According to DFT (r2SCAN), monoclinic AgMo$_2$O$_6$ in #6 has a magnetic moment per atom of 0.00 μ_B/atom.